DFT results

Q: What does ωB97M-V/SMD//B3LYP-D4 give for the aqueous In(OH)2(H2O)-PH2 + H2SO4 reaction (In–P cleavage, InP cluster model) (3 more waters included explicitly, 1 mol dm⁻³ etchant with its components already associated, metal first takes up the new ligand) (remark: this method missed its lab check; the metal has fewer neighbors than in many solids, so may react far more easily than its film; the metal may hold too few waters; ωB97M-V's barriers on metals are below measured ones)?
A: The gas-phase electronic energy component of the Gibbs free energy of activation at 25 °C is 209.0 kJ/mol, the ΔΔG‡_solv (continuum model, 25 °C) is -106.1 kJ/mol, the zero-point vibrational energy (ZPVE) contribution to the Gibbs energy of activation at 25 °C is -16.1 kJ/mol, the thermal enthalpy correction to ΔG‡ (excluding ZPE) at 25 °C is -1.7 kJ/mol and the entropic contribution (−TΔS‡) to the Gibbs free energy of activation at 25 °C is 2.6 kJ/mol.

Task: estimate the ωB97M-V/SMD//B3LYP-D4 result for aqueous hydrolysis of the silicon–nitrogen bond by H2O in silicon nitride modeled as the SiF3-NHSiH3 cluster (A-type (associative) path, +1 explicit H2O, neat water) (remark: this method missed its lab check; ωB97M-V's Si-N barriers are far below those from measured etch rates).
Answer: gas-phase electronic energy component of the Gibbs free energy of activation at 25 °C 54.0 kJ/mol, ΔΔG‡_solv (continuum model, 25 °C) -56.9 kJ/mol, zero-point vibrational energy (ZPVE) contribution to the Gibbs energy of activation at 25 °C 14.7 kJ/mol, thermal enthalpy correction to ΔG‡ (excluding ZPE) at 25 °C -8.1 kJ/mol and entropic contribution (−TΔS‡) to the Gibbs free energy of activation at 25 °C 53.2 kJ/mol

Task: estimate the ωB97M-V/SMD//B3LYP-D4 result for HF2⁻-induced splitting of SiF3-OSi(OH)3 (SiO2 model cluster) at its Si–O bond under aqueous conditions (4 extra explicit H2O, [etchant] = 1 M, associative pathway) (remark: this method missed its lab check).
Answer: gas-phase electronic energy component of the Gibbs free energy of activation at 25 °C 93.3 kJ/mol, ΔΔG‡_solv (continuum model, 25 °C) -75.1 kJ/mol, zero-point vibrational energy (ZPVE) contribution to the Gibbs energy of activation at 25 °C -0.3 kJ/mol, thermal enthalpy correction to ΔG‡ (excluding ZPE) at 25 °C -2.6 kJ/mol and entropic contribution (−TΔS‡) to the Gibbs free energy of activation at 25 °C 6.2 kJ/mol

Task: estimate the ωB97M-V/SMD//B3LYP-D4 result for the reaction Si(OH)3-OHf(OH)3 + HF2⁻ (aqueous Si–O cleavage, Hf silicate cluster model) (3 extra explicit H2O, [etchant] = 1 M, associative pathway) (remark: this method missed its lab check; the metal has fewer neighbors than in many solids, so may react far more easily than its film; the metal may hold too few waters; forms with a further bridge, which can be much lower, were left out).
Answer: gas-phase electronic energy component of the Gibbs free energy of activation at 25 °C 85.1 kJ/mol, ΔΔG‡_solv (continuum model, 25 °C) -27.3 kJ/mol, zero-point vibrational energy (ZPVE) contribution to the Gibbs energy of activation at 25 °C -4.1 kJ/mol, thermal enthalpy correction to ΔG‡ (excluding ZPE) at 25 °C -1.3 kJ/mol and entropic contribution (−TΔS‡) to the Gibbs free energy of activation at 25 °C 3.7 kJ/mol

Q: What does ωB97M-V/SMD//B3LYP-D4 give for the aqueous cleavage of the Si-O bond of SiF3-OTi(OH)3 (a cluster model of a silicate of Ti) by HF2⁻ (3 further explicit waters, etchant at 1 mol/L, associative path) (remark: this method missed its lab check; the metal has fewer neighbors than in many solids, so may react far more easily than its film; the metal may hold too few waters; forms with a further bridge, which can be much lower, were left out)?
A: The gas-phase electronic energy component of the Gibbs free energy of activation at 25 °C is 67.6 kJ/mol, the ΔΔG‡_solv (continuum model, 25 °C) is -1.9 kJ/mol, the zero-point vibrational energy (ZPVE) contribution to the Gibbs energy of activation at 25 °C is -8.3 kJ/mol, the thermal enthalpy correction to ΔG‡ (excluding ZPE) at 25 °C is -4.9 kJ/mol and the entropic contribution (−TΔS‡) to the Gibbs free energy of activation at 25 °C is 9.3 kJ/mol.

Task: estimate the ωB97M-V/SMD//B3LYP-D4 result for aqueous-phase silicon–nitrogen bond scission by two HF in silicon nitride modeled as the Si(NHSiH3)2(NH2)-NH2 cluster (3 additional explicit water molecules, 1 M preassociated etchant, associative pathway) (remark: this method missed its lab check; ωB97M-V's Si-N barriers are far below those from measured etch rates).
Answer: gas-phase electronic energy component of the Gibbs free energy of activation at 25 °C 52.5 kJ/mol, ΔΔG‡_solv (continuum model, 25 °C) 3.4 kJ/mol, zero-point vibrational energy (ZPVE) contribution to the Gibbs energy of activation at 25 °C -14.0 kJ/mol, thermal enthalpy correction to ΔG‡ (excluding ZPE) at 25 °C 4.5 kJ/mol and entropic contribution (−TΔS‡) to the Gibbs free energy of activation at 25 °C -12.2 kJ/mol

Q: What does ωB97M-V/SMD//B3LYP-D4 give for the aqueous cleavage of the Si-Ge bond of Si(OH)3-Ge(SiH3)3 (a cluster model of SiGe) by water (3 further explicit waters, in pure water, associative path) (remark: this method missed its lab check; ωB97M-V's barriers for Ge and SiGe are far above those from measured etch rates)?
A: The gas-phase electronic energy component of the Gibbs free energy of activation at 25 °C is -5.2 kJ/mol, the ΔΔG‡_solv (continuum model, 25 °C) is 12.1 kJ/mol, the zero-point vibrational energy (ZPVE) contribution to the Gibbs energy of activation at 25 °C is 6.3 kJ/mol, the thermal enthalpy correction to ΔG‡ (excluding ZPE) at 25 °C is -5.3 kJ/mol and the entropic contribution (−TΔS‡) to the Gibbs free energy of activation at 25 °C is 56.7 kJ/mol.

Task: estimate the ωB97M-V/SMD//B3LYP-D4 result for the aqueous Ga(OH)F(H2O)-NHGa(OH)2(H2O) + HF reaction (Ga–N cleavage, GaN cluster model) (3 additional explicit water molecules, 1 M etchant, pathway in which the metal first binds the incoming group) (remark: this method missed its lab check; the metal has fewer neighbors than in many solids, so may react far more easily than its film; the metal may hold too few waters; ωB97M-V's barriers on metals are below measured ones; forms with a further bridge, which can be much lower, were left out).
Answer: gas-phase electronic energy component of the Gibbs free energy of activation at 25 °C 78.5 kJ/mol, ΔΔG‡_solv (continuum model, 25 °C) -10.9 kJ/mol, zero-point vibrational energy (ZPVE) contribution to the Gibbs energy of activation at 25 °C -3.8 kJ/mol, thermal enthalpy correction to ΔG‡ (excluding ZPE) at 25 °C 0.2 kJ/mol and entropic contribution (−TΔS‡) to the Gibbs free energy of activation at 25 °C -1.3 kJ/mol

Task: estimate the ωB97M-V/SMD//B3LYP-D4 result for the aqueous cleavage of the Si-N bond of Si(OH)3-NHSiH3 (a cluster model of silicon nitride) by HF (2 further explicit waters, etchant at 1 mol/L, associative path) (remark: this method missed its lab check; ωB97M-V's Si-N barriers are far below those from measured etch rates).
Answer: gas-phase electronic energy component of the Gibbs free energy of activation at 25 °C -28.4 kJ/mol, ΔΔG‡_solv (continuum model, 25 °C) 13.6 kJ/mol, zero-point vibrational energy (ZPVE) contribution to the Gibbs energy of activation at 25 °C 17.1 kJ/mol, thermal enthalpy correction to ΔG‡ (excluding ZPE) at 25 °C -4.6 kJ/mol and entropic contribution (−TΔS‡) to the Gibbs free energy of activation at 25 °C 58.3 kJ/mol

Task: estimate the ωB97M-V/SMD//B3LYP-D4 result for the aqueous cleavage of the Si-N bond of SiF3-NHSiH3 (a cluster model of silicon nitride) by water (helped by H2SO4) (3 further explicit waters, etchant at 1 mol/L, its parts already together, associative path) (remark: this method missed its lab check; rough, as its top isn't a saddle; ωB97M-V's Si-N barriers are far below those from measured etch rates).
Answer: gas-phase electronic energy component of the Gibbs free energy of activation at 25 °C 11.4 kJ/mol, thermal enthalpy correction to ΔG‡ (excluding ZPE) at 25 °C 5.1 kJ/mol and entropic contribution (−TΔS‡) to the Gibbs free energy of activation at 25 °C -13.3 kJ/mol

Task: estimate the ωB97M-V/SMD//B3LYP-D4 result for the aqueous VO(OH)2-OVO(OH)2 + HCl reaction (V–O cleavage, V2O5 cluster model) (3 more waters included explicitly, 1 mol dm⁻³ etchant with its components already associated, metal first takes up the new ligand) (remark: this method missed its lab check; the metal has fewer neighbors than in many solids, so may react far more easily than its film; the metal may hold too few waters; ωB97M-V's barriers on metals are below measured ones; forms with a further bridge, which can be much lower, were left out).
Answer: gas-phase electronic energy component of the Gibbs free energy of activation at 25 °C -90.2 kJ/mol, ΔΔG‡_solv (continuum model, 25 °C) 67.5 kJ/mol, zero-point vibrational energy (ZPVE) contribution to the Gibbs energy of activation at 25 °C 12.0 kJ/mol, thermal enthalpy correction to ΔG‡ (excluding ZPE) at 25 °C -1.5 kJ/mol and entropic contribution (−TΔS‡) to the Gibbs free energy of activation at 25 °C 59.9 kJ/mol

Q: What does ωB97M-V/SMD//B3LYP-D4 give for Si-O bond breaking by F⁻(aq) in SiO2 modeled as a Si(OH)2F-OSi(OH)3 cluster (6 extra explicit H2O, [etchant] = 1 M, associative pathway) (remark: this method missed its lab check)?
A: The gas-phase electronic energy component of the Gibbs free energy of activation at 25 °C is 49.6 kJ/mol, the ΔΔG‡_solv (continuum model, 25 °C) is 14.6 kJ/mol, the zero-point vibrational energy (ZPVE) contribution to the Gibbs energy of activation at 25 °C is -2.8 kJ/mol, the thermal enthalpy correction to ΔG‡ (excluding ZPE) at 25 °C is -1.4 kJ/mol and the entropic contribution (−TΔS‡) to the Gibbs free energy of activation at 25 °C is 0.1 kJ/mol.

Task: estimate the ωB97M-V/SMD//B3LYP-D4 result for H2F3⁻ attack on cluster-modeled low-k organosilicate (Si(CH3)2(OH)-OSiH3) in water with Si-O bond rupture (3 extra explicit H2O, [etchant] = 1 M, associative pathway) (remark: this method missed its lab check).
Answer: gas-phase electronic energy component of the Gibbs free energy of activation at 25 °C -27.7 kJ/mol, ΔΔG‡_solv (continuum model, 25 °C) 34.6 kJ/mol, zero-point vibrational energy (ZPVE) contribution to the Gibbs energy of activation at 25 °C 10.9 kJ/mol, thermal enthalpy correction to ΔG‡ (excluding ZPE) at 25 °C -1.3 kJ/mol and entropic contribution (−TΔS‡) to the Gibbs free energy of activation at 25 °C 57.0 kJ/mol

Q: What does ωB97M-V/SMD//B3LYP-D4 give for aqueous-phase Si–N bond breaking by H3PO4 in silicon nitride modeled by the Si(OH)3-NHSiH3 cluster (4 extra explicit H2O, [etchant] = 1 M, associative pathway) (remark: this method missed its lab check; ωB97M-V's Si-N barriers are far below those from measured etch rates)?
A: The gas-phase electronic energy component of the Gibbs free energy of activation at 25 °C is -49.9 kJ/mol, the ΔΔG‡_solv (continuum model, 25 °C) is 17.0 kJ/mol, the zero-point vibrational energy (ZPVE) contribution to the Gibbs energy of activation at 25 °C is 14.1 kJ/mol, the thermal enthalpy correction to ΔG‡ (excluding ZPE) at 25 °C is -1.9 kJ/mol and the entropic contribution (−TΔS‡) to the Gibbs free energy of activation at 25 °C is 59.2 kJ/mol.

Q: What does ωB97M-V/SMD//B3LYP-D4 give for the aqueous cleavage of the Sn-O bond of Sn(CH3)2(OH)-OSn(OH)2CH3 (a cluster model of a tin-oxo resist) by HF (3 further explicit waters, etchant at 1 mol/L, a path on which the metal first binds the new group) (remark: this method missed its lab check; the metal has fewer neighbors than in many solids, so may react far more easily than its film; the metal may hold too few waters; ωB97M-V's barriers on metals are below measured ones; forms with a further bridge, which can be much lower, were left out)?
A: The gas-phase electronic energy component of the Gibbs free energy of activation at 25 °C is 48.1 kJ/mol, the ΔΔG‡_solv (continuum model, 25 °C) is -1.2 kJ/mol, the zero-point vibrational energy (ZPVE) contribution to the Gibbs energy of activation at 25 °C is -21.1 kJ/mol, the thermal enthalpy correction to ΔG‡ (excluding ZPE) at 25 °C is -2.6 kJ/mol and the entropic contribution (−TΔS‡) to the Gibbs free energy of activation at 25 °C is 5.5 kJ/mol.

Task: estimate the ωB97M-V/SMD//B3LYP-D4 result for aqueous-phase Si–N bond breaking by H3PO4 in silicon nitride modeled by the Si(NH2)2(OH)-NHSiH3 cluster (etchant at 1 mol/L, no additional explicit waters, associative path) (remark: this method missed its lab check; probably overstates the barrier, as another protonated group would leave first; ωB97M-V's Si-N barriers are far below those from measured etch rates).
Answer: gas-phase electronic energy component of the Gibbs free energy of activation at 25 °C 28.1 kJ/mol, ΔΔG‡_solv (continuum model, 25 °C) 27.1 kJ/mol, zero-point vibrational energy (ZPVE) contribution to the Gibbs energy of activation at 25 °C -12.8 kJ/mol, thermal enthalpy correction to ΔG‡ (excluding ZPE) at 25 °C 1.3 kJ/mol and entropic contribution (−TΔS‡) to the Gibbs free energy of activation at 25 °C -3.0 kJ/mol

Q: What does ωB97M-V/SMD//B3LYP-D4 give for the aqueous cleavage of the Sn-O bond of Sn(CH3)2(OH)-OSn(OH)2CH3 (a cluster model of a tin-oxo resist) by HCl (3 further explicit waters, etchant at 1 mol/L, its parts already together, a path on which the metal first binds the new group) (remark: this method missed its lab check; the vibrations don't confirm a saddle; a lower path may exist; the metal has fewer neighbors than in many solids, so may react far more easily than its film; the metal may hold too few waters; ωB97M-V's barriers on metals are below measured ones; forms with a further bridge, which can be much lower, were left out)?
A: The gas-phase electronic energy component of the Gibbs free energy of activation at 25 °C is 16.3 kJ/mol, the ΔΔG‡_solv (continuum model, 25 °C) is -0.3 kJ/mol, the zero-point vibrational energy (ZPVE) contribution to the Gibbs energy of activation at 25 °C is 3.7 kJ/mol, the thermal enthalpy correction to ΔG‡ (excluding ZPE) at 25 °C is -2.9 kJ/mol and the entropic contribution (−TΔS‡) to the Gibbs free energy of activation at 25 °C is 5.7 kJ/mol.

Task: estimate the ωB97M-V/SMD//B3LYP-D4 result for the aqueous etch step in which OH⁻ breaks the Si-N bond of SiF2-NH in silicon nitride modeled as the ring cluster SiF2NH(SiH2NH) (3 extra explicit H2O, [etchant] = 1 M, associative pathway) (remark: this method missed its lab check; ωB97M-V's Si-N barriers are far below those from measured etch rates).
Answer: gas-phase electronic energy component of the Gibbs free energy of activation at 25 °C -59.6 kJ/mol, ΔΔG‡_solv (continuum model, 25 °C) 33.1 kJ/mol, zero-point vibrational energy (ZPVE) contribution to the Gibbs energy of activation at 25 °C 8.8 kJ/mol, thermal enthalpy correction to ΔG‡ (excluding ZPE) at 25 °C -1.2 kJ/mol and entropic contribution (−TΔS‡) to the Gibbs free energy of activation at 25 °C 55.7 kJ/mol

Q: What does ωB97M-V/SMD//B3LYP-D4 give for the aqueous cleavage of the Si-B bond of SiF3-BH3⁻ (a cluster model of boron-doped silicon) by water (extra explicit H2O: 3, medium: pure water, mechanism: associative) (remark: this method missed its lab check)?
A: The gas-phase electronic energy component of the Gibbs free energy of activation at 25 °C is 87.6 kJ/mol, the ΔΔG‡_solv (continuum model, 25 °C) is 2.8 kJ/mol, the zero-point vibrational energy (ZPVE) contribution to the Gibbs energy of activation at 25 °C is 4.3 kJ/mol, the thermal enthalpy correction to ΔG‡ (excluding ZPE) at 25 °C is -3.1 kJ/mol and the entropic contribution (−TΔS‡) to the Gibbs free energy of activation at 25 °C is 49.5 kJ/mol.

Task: estimate the ωB97M-V/SMD//B3LYP-D4 result for Si-C oxidation in Si(OH)2F-CH3 (carbon-doped oxide low-k cluster model) by H2O2 with F⁻, aqueous (1 mol dm⁻³ preassociated etchant, 3 further water molecules treated explicitly, oxidation in more than one elementary step) (remark: this method missed its lab check; probably too high, as this functional overestimates saddles with a long O-O bond).
Answer: gas-phase electronic energy component of the Gibbs free energy of activation at 25 °C 49.7 kJ/mol, ΔΔG‡_solv (continuum model, 25 °C) 39.5 kJ/mol, zero-point vibrational energy (ZPVE) contribution to the Gibbs energy of activation at 25 °C 3.3 kJ/mol, thermal enthalpy correction to ΔG‡ (excluding ZPE) at 25 °C -0.8 kJ/mol and entropic contribution (−TΔS‡) to the Gibbs free energy of activation at 25 °C 51.4 kJ/mol

Q: What does ωB97M-V/SMD//B3LYP-D4 give for the cleavage of the Ge-H bond of Ge(GeH3)3-H (a cluster model of germanium) by OH⁻ with N(CH3)4⁺ in aqueous solution (with 3 extra waters treated explicitly, 1 mol L⁻¹ preassembled etchant, direct pathway involving no adduct) (remark: this method missed its lab check; ωB97M-V's barriers for Ge and SiGe are far above those from measured etch rates)?
A: The gas-phase electronic energy component of the Gibbs free energy of activation at 25 °C is 29.9 kJ/mol, the ΔΔG‡_solv (continuum model, 25 °C) is 32.0 kJ/mol, the zero-point vibrational energy (ZPVE) contribution to the Gibbs energy of activation at 25 °C is -5.8 kJ/mol, the thermal enthalpy correction to ΔG‡ (excluding ZPE) at 25 °C is 0.3 kJ/mol and the entropic contribution (−TΔS‡) to the Gibbs free energy of activation at 25 °C is 57.5 kJ/mol.

Q: What does ωB97M-V/SMD//B3LYP-D4 give for Si–Ge bond cleavage in SiH2(OH)-GeH3 (SiGe cluster model) by OH⁻ and N(CH3)4⁺ in aqueous solution (3 additional explicit water molecules, 1 M preassociated etchant, associative pathway) (remark: this method missed its lab check; ωB97M-V's barriers for Ge and SiGe are far above those from measured etch rates)?
A: The gas-phase electronic energy component of the Gibbs free energy of activation at 25 °C is 47.5 kJ/mol, the ΔΔG‡_solv (continuum model, 25 °C) is 7.3 kJ/mol, the zero-point vibrational energy (ZPVE) contribution to the Gibbs energy of activation at 25 °C is -9.2 kJ/mol, the thermal enthalpy correction to ΔG‡ (excluding ZPE) at 25 °C is -3.0 kJ/mol and the entropic contribution (−TΔS‡) to the Gibbs free energy of activation at 25 °C is 7.8 kJ/mol.

Q: What does ωB97M-V/SMD//B3LYP-D4 give for the aqueous SiF3-Ge(SiH3)3 + HF reaction (Si–Ge cleavage, SiGe cluster model) (3 extra explicit H2O, [etchant] = 1 M, associative pathway) (remark: this method missed its lab check; B3LYP-D4 and ωB97M-V disagree, so the saddle may be misplaced; ωB97M-V's barriers for Ge and SiGe are far above those from measured etch rates)?
A: The gas-phase electronic energy component of the Gibbs free energy of activation at 25 °C is 57.5 kJ/mol, the ΔΔG‡_solv (continuum model, 25 °C) is -48.4 kJ/mol, the zero-point vibrational energy (ZPVE) contribution to the Gibbs energy of activation at 25 °C is 4.4 kJ/mol, the thermal enthalpy correction to ΔG‡ (excluding ZPE) at 25 °C is 2.2 kJ/mol and the entropic contribution (−TΔS‡) to the Gibbs free energy of activation at 25 °C is 46.8 kJ/mol.

Q: What does ωB97M-V/SMD//B3LYP-D4 give for the aqueous cleavage of the Si-H bond of Si-H on the dimer of a nine-atom cage cut from Si(100) and capped with H (a cluster model of silicon) by NH2O⁻ (3 extra explicit H2O, [etchant] = 1 M, associative pathway) (remark: this method missed its lab check)?
A: The gas-phase electronic energy component of the Gibbs free energy of activation at 25 °C is -21.9 kJ/mol, the ΔΔG‡_solv (continuum model, 25 °C) is 59.9 kJ/mol, the zero-point vibrational energy (ZPVE) contribution to the Gibbs energy of activation at 25 °C is -12.3 kJ/mol, the thermal enthalpy correction to ΔG‡ (excluding ZPE) at 25 °C is 4.3 kJ/mol and the entropic contribution (−TΔS‡) to the Gibbs free energy of activation at 25 °C is 45.1 kJ/mol.